Simulation summary

amorphous SiO2 with 4.1×10¹⁴ OH/cm², reaction [C11H19O2]* + HfCp(NMe2)3 → NMe2* + [C11H19O2]Hf(C5H5)(NMe2)2* (HfCp(NMe2)3 = (cyclopentadienyl)tris(dimethylamido)hafnium) at a full inhibitor layer of 2,2,6,6-tetramethyl-3,5-heptanedione (enol) (bound by Hthd + OH* → C11H19O2* + H2O; 1.4 per nm²), less one molecule per cell,, surface cell area 1.45 nm², p = 10 Pa
functional: transition-state theory on ωB97M-V//r²SCAN+rVV10
remark: not checked against measurements; an unconfirmed saddle; one patch of a glass that a learned potential made; the slab has a lower form; with estimated vibrations
log10 of the first-order rate constant for reaction of the adsorbed species, in s⁻¹, at 250 °C: -16.1

bimolecular gas-phase exchange TiBr4 + SiH2Cl2 → TiBr3Cl + SiH2BrCl
functional: transition-state theory with Eckart tunneling on ωB97M-V//ωB97X-D3(BJ)
remark: not checked against measurements
common logarithm of the high-pressure limiting rate coefficient in cm³ molecule⁻¹ s⁻¹ at 100 °C: -29.6
common logarithm of the high-pressure limiting rate coefficient in cm³ molecule⁻¹ s⁻¹ at 200 °C: -26.4
common logarithm of the high-pressure limiting rate coefficient in cm³ molecule⁻¹ s⁻¹ at 300 °C: -24.3
common logarithm of the high-pressure limiting rate coefficient in cm³ molecule⁻¹ s⁻¹ at 400 °C: -22.8

transition state for the gas-phase silylation reaction MoO2Br2 + SiH2Cl2 → MoO2(SiHCl2)Br + HBr, singlet reaction channel
functional: ωB97X-D3(BJ)
r(H–Br) for the bond being formed: 1.53 angstrom
H–Br Mayer bond order (forming bond): 0.64

(-111)-oriented monoclinic ZrO2 after surface hydroxylation (4.5 × 10¹⁴ OH/cm² in bridging sites), S atom (in C2H5S; bonded to C, and to Zr of the surface; accepting 2 H bonds from O) of reacted EtSH (split into C2H5S (on Zr) and H (on O)), surface coverage 0.75 nm⁻²
functional: PBEsol ΔSCF on r²SCAN+rVV10 geometries
remark: not checked against measurements; other products may be lower
S 2p3/2 core-electron binding energy shift (ΔCEBE) relative to S bonded to H and C in the free ethanethiol molecule: -3.06 eV

surface reaction SiH3* → SiH2* + H* on the Ni-terminated δ-Ni2Si(100) surface (axes b < a < c)
functional: r²SCAN+rVV10//rev-vdW-DF2
remark: not checked against measurements
ΔE of reaction with adsorbates at infinite separation: 0.43 eV

O vacancy in the vicinity of the a-InGaZn4O7/a-HfO2 interface, 0.8 Å into the amorphous HfO2 from interface 2, total charge +2, reaction: H in the O vacancy + H on a nearby anion → the vacancy + H2
functional: DFT-HSE06
remark: one path at one site in one model; the products have a lower arrangement; not checked against measurements
back-reaction barrier, Eb,rev: 0.10 eV

InGaZnO4 (R3m) with Ta on 25% of the Zn sites (3.1×10²¹ cm⁻³), crystal with Ga and Zn in separate layers, periodic array of neutral dopants, at the undoped r2SCAN lattice, site symmetry m, no spin-orbit coupling
functional: LAK on r²SCAN geometries
remark: not checked against measurements; another form is close in energy, and other methods may prefer it
retained spectral weight (unfolded band, Fermi surface): 75 %
Ta-projected weight of the band at EF: 11 %
projection of the pristine host band onto the atom the dopant replaces, at the Fermi surface: 2.0 %

Cu2O(100) with 5.6 bridging OH per nm² (a model of copper's native oxide), reaction O-H* + RuCpEt(CO)2 → O-RuEt(CO)2* + CpH (RuCpEt(CO)2 = dicarbonyl(cyclopentadienyl)(ethyl)ruthenium), 1.43 nm² cell, gas at 10 Pa
functional: transition-state theory on r²SCAN+rVV10
remark: this method missed its lab check on sticking probabilities; a higher saddle may lie on the way
activation energy of the reaction from the adsorbed state, from the local Arrhenius slope at 250 °C: 1.16 eV
log10 of the forward prefactor in s⁻¹ at 250 °C, with the adsorbed state as the initial state: 12.0
log10 of the first-order rate constant for reaction of the adsorbed species, in s⁻¹, at 250 °C: 0.7
base-10 logarithm of the reverse rate coefficient in s⁻¹ at 250 °C: 11.3
log10 of the reactive sticking coefficient at 250 °C: -10.0

STHs (O-O peroxide defect, q = +2) in a-In-Ga-O (In/Ga = 3/1)
functional: DFT-HSE06
remark: a learned potential made the glass; not checked against measurements, and a related check on crystals missed
σ[ε(+2/0)] across sites at the VBM: 0.13 eV
site-to-site spread (1σ) in the +2/0 transition level above Ev for sites at the top of the valence band: 0.10 eV

alpha-Al2O3 (R-3c), interstitial N, in its lowest form at each charge
functional: DFT-HSE06
remark: the same atoms are lower as another defect; a doubtful state; not checked against measurements
(-1/-3) charge transition level above the VBM: 5.89 eV
d(ET − EV)/dp, -1/-3 level: 27 meV/GPa
pressure derivative of the (-1/-3) level depth below the conduction-band minimum: 25 meV/GPa

Al substituting for Ni at the Σ3 (111)[1-10] symmetric tilt grain boundary in CsCl-type NiAl, 1.76 solute atoms per nm²
functional: RPBE
remark: not checked against measurements
segregation energy at the most favorable site relative to the corresponding bulk NiAl site, negative if segregating: -0.69 eV

amorphous InGaZnO4 of low density (4.75 g/cm³), H atom (of a hydroxyl; nearest O at 0.999 and 1.68 Å; its O has In at 2.18 Å (which has 5 O), In at 2.26 Å (5 O), In at 2.28 Å (5 O)) at interstitial H (charge +1; as a hydroxyl; nearest metals In at 2.5 Å, In at 2.5 Å, Zn at 2.6 Å, In at 2.7 Å and In at 2.7 Å)
functional: DFT-r2SCAN
remark: such values missed their lab check, which had only other elements; a learned potential made the glass
²H quadrupolar coupling constant (C_Q): 0.192 MHz
asymmetry parameter η of the electric field gradient tensor: 0.05

dissociative electron capture by gaseous Si2H5 to form the SiH2⁻ anion and neutral SiH3
functional: PBE0-D3(BJ)//ωB97X-D3(BJ)
remark: not checked against measurements
0 K thermochemical limit for the reaction: 1.36 eV

Fe substituting for Ti with an associated O vacancy at the (100) 180° domain wall in the tetragonal phase of PbTiO3, biaxially clamped to SrTiO3 along a and b, one defect of charge +1 per 65 Å² of wall, on sites (0.5, 0.5, 0.5) and (0, 0.5, 0.5) of the nonpolar prototype cell, wall translated as a flat plane
functional: LDA on r²SCAN+rVV10 geometries
remark: not checked against measurements; uncorrected for its images' field, which can attract the wall; may not be converged with the cell's length
ΔE‡ of the domain-wall step through the defect, easier direction: 0.112 eV
harder-direction activation barrier for a domain-wall step across the defect: 0.390 eV
overall activation energy for the domain wall to cross the defect, easier direction: 0.709 eV
overall activation energy for the domain wall to cross the defect, harder direction: 0.710 eV

Mo (110), bare, reaction Mo(CO)6 → Mo(CO)5* + CO* at a full inhibitor layer of 1-octanethiol (bound by OctSH → C8H17S* + ½ H2; 5.9 per nm²), less one molecule per cell,, surface cell area 1.54 nm², p = 10 Pa
functional: transition-state theory on rev-vdW-DF2//r²SCAN+rVV10
remark: not checked against measurements; from a constrained structure, not a true saddle; the final products' energy is unknown; the reference layer relaxed to a lower form; the top may be a constrained point on the way into the layer; with estimated vibrations
base-10 logarithm of the per-site net rate in s⁻¹ at 150 °C, assuming no competing reactions: -48.9
base-10 logarithm of the per-site net rate in s⁻¹ at 250 °C, assuming no competing reactions: -39.7
base-10 logarithm of the per-site net rate in s⁻¹ at 350 °C, assuming no competing reactions: -33.4

zinc-blende InP (F-43m), interstitial Cu, charge +1, no free-carrier scattering, 1e20 defects/cm³
functional: r²SCAN + T-matrix and Boltzmann transport
remark: this method missed its lab check on dopants that give free carriers; the defect's scattering is probably a little low; rough, as an atom is too loosely held to be harmonic
average phonon-defect scattering rate at 0.5 THz: 0.028 ns⁻¹
average phonon-defect scattering rate at 1 THz: 1.2 ns⁻¹
average phonon-defect scattering rate at 1.5 THz: 25 ns⁻¹
average phonon-defect scattering rate at 2 THz: 42 ns⁻¹
average phonon-defect scattering rate at 3 THz: 42 ns⁻¹

CH2N adsorbed on Si-terminated MnP-type RhSi(011) (axes b < a < c)
functional: rev-vdW-DF2
minimum adsorbate–surface N–Si distance: 1.73 angstrom
r_max(C–H), adsorbate-internal bonds: 1.11 angstrom
C-N bond length of the adsorbed species: 1.27 angstrom

V_O near the SiO2/Si(110) interface, z = 4.7 Å into a-SiO2 (z = 0 at interface 2), bonding neighbors: 2 Si
functional: DFT-HSE06
remark: one site in one model; a metastable level; this method missed its lab check; includes rebonding
ΔQ = (Σ mi ΔR_i²)^½ between charge states +2 and +1: 8.1 amu^½ Å

the reaction SiCl4* → SiCl3* + Cl* on Si-terminated PtSi(011) (axes b < a < c)
functional: harmonic transition-state theory on optB88-vdW//rev-vdW-DF2
remark: the same calculation in rev-vdW-DF2 missed its lab check on barriers
lg(k_fwd/s⁻¹) at 200 °C: 6.6
lg(k_fwd/s⁻¹) at 300 °C: 7.6
lg(k_fwd/s⁻¹) at 400 °C: 8.3
common logarithm of the rate constant of the back reaction in s⁻¹ per site, at 300 °C and unit coverages: -5.0
log10 of the reactive sticking coefficient at 300 °C: -4.0

substrate-free HfO2 film with a thickness of 8 cation layers, cut parallel to the (011) plane of the polar Pca21 crystal, polar axis along c, 1×2 cell, F⁻ adsorption on the positive face and F-for-O substitution on the negative face, 1 of each per 74 Å² cell
functional: r²SCAN+rVV10
remark: not checked against measurements
energy of the parent bulk crystal relative to the bulk monoclinic (P21/c) phase: 44.8 meV per cation
vacuum level on the side the polarization points toward minus that on the opposite side: -0.39 eV

cubic Si (silicon) (Fd-3m, No. 227), constant hydrostatic P = 4 GPa, tension ∥ [100], other σij relaxed, σ and ε referenced to the state under P alone
functional: DFT-PBEsol
remark: not checked against measurements
theoretical tensile strength, taken at the first true-stress peak: 26.8 GPa
ε_eng at peak tensile stress: 22.5 %

gaseous WF5(OSiMe3), name: pentafluoro(trimethylsiloxo)tungsten
functional: ωB97M-V//ωB97X-D3(BJ)
ΔE_relax (cation, neutral geometry → cation geometry): -1.22 eV
energy change on structural relaxation of the anion after vertical electron attachment: -0.64 eV

amorphous In-Ga-Zn oxide (In:Ga:Zn = 5:1:3), O atom (bonded to 3 In at 2.07 to 2.10 Å), defect-free, quenched sample 2
functional: DFT-r2SCAN
remark: such values missed their lab check; a learned potential made the glass
¹⁷O quadrupole coupling constant (C_Q): 3.62 MHz
asymmetry parameter η of the electric field gradient tensor: 0.62

4H-SiC with a nitrided SiO2 dielectric on its polar faces, Si atom (bonded to 1 O at 1.62 Å, 2 N at 1.75 to 1.76 Å and 1 Si at 2.32 Å; 1.4 Å from the defect's centre; 2.0 Å into the amorphous SiO2 from the interface at the Si face (0001) of 4H-SiC) at an O vacancy (charge 0; 3.0 Å into the amorphous SiO2 from the interface at the Si face (0001) of 4H-SiC) in a stack
functional: DFT-HSE06
remark: one small model of the interface
ground-state IAO charge of Si: 1.19 e